CaMnRuSi$_2$ (space group #119) | PET-OMat-S (machine-learned potential) | min. optical phonon freq. at Γ (imag. as negative): 167.6 cm-1